First-principles data

r2SCAN on HSE06 geometries gives the Si-Mg pair (Si(Al)–Mg(Al)) in θ-Al2O3 in C2/m, No. 12 (charge -1, spin 1/2, on the Al site with 4 O at a mean 1.77 Å and the Al site with 6 O at a mean 1.93 Å, about C1 symmetry, nucleus: O with 1 Si at 1.71 Å and 2 Al at 1.87 to 1.90 Å, 1.71 Å from the atom with the most spin) (remark: this charge is never the stable one) a quadrupole coupling eQVzz/h of ¹⁷O of 3.51 MHz and a net spin on the atom (in its Voronoi cell) of 0.076 electrons.
r2SCAN on HSE06 geometries predicts that a Tc atom occupying a Hf lattice site in monoclinic HfO2 (charge -2, spin 1/2, about C1 symmetry, nucleus: O with 2 Hf at 2.00 to 2.03 Å and 1 Tc at 2.07 Å, 2.07 Å from the atom with the most spin) has a quadrupole coupling eQVzz/h of ¹⁷O of -1.88 MHz and a net spin on the atom (in its Voronoi cell) of 0.031 electrons.